First-principles data

Formula	Functional	Remark	lg(k_fwd/s⁻¹) at 200 °C	lg(k_fwd/s⁻¹) at 300 °C	lg(k_fwd/s⁻¹) at 400 °C	lg(k_rev/s⁻¹) at 300 °C, site-normalised, unit coverages
surface reaction BN(CH3)2_ads → N(CH3)2_ads + B_ads on single-crystal W(110)	harmonic transition-state theory on RPBE//rev-vdW-DF2	-	-0.3	2.0	3.6	7.0
elementary step CCCCC* → CCCC* + C* on Al3Ta(110) with Al termination	harmonic transition-state theory on rev-vdW-DF2	this method missed its lab check on barriers	-0.7	1.6	3.2	8.6